According to RPBE, H diffusion along the coincidence interface of Ru(0001) with TiN(001) (matched at 16:11 surface cells, rotated by 4.3°, TiN strained by 3.1% and -0.2%) (remark: the same calculation in r2SCAN missed its lab check; an idealized interface) has an energy of the substitutional H above the most stable state of H there of 0.10 eV and an energy of the interstitial H above the most stable state of H there of 0.00 eV. According to GGA-PBEsol, H diffusion in the fcc Au matrix, away from grain boundaries (remark: the same calculation in r2SCAN missed its lab check) has an energy of the substitutional H above the most stable state of H there of 0.26 eV and an energy of the interstitial H above the most stable state of H there of 0.00 eV.